Simulation summary

According to r2SCAN, MgNiGe2 in Cmcm has an absorption cross section per unit volume of a small sphere in water from 400 to 700 nm of 13 μm²/μm³ and an absorption cross section per unit volume of a small sphere in water from 700 to 1350 nm of 4.4 μm²/μm³.

At the r2SCAN level, InAg2Ca3 in #123 shows an absorption cross section per unit volume of a small sphere in water from 400 to 700 nm of 36 μm²/μm³ and an absorption cross section per unit volume of a small sphere in water from 700 to 1350 nm of 5.4 μm²/μm³.

At the r2SCAN level, ordered LaGa0.5Al0.5 in #123 shows an absorption cross section per unit volume of a small sphere in water from 400 to 700 nm of 14 μm²/μm³ and an absorption cross section per unit volume of a small sphere in water from 700 to 1350 nm of 3.1 μm²/μm³.

According to r2SCAN, Nb2Ta5 in #139 has an absorption cross section per unit volume of a small sphere in water from 400 to 700 nm of 17 μm²/μm³ and an absorption cross section per unit volume of a small sphere in water from 700 to 1350 nm of 3.8 μm²/μm³.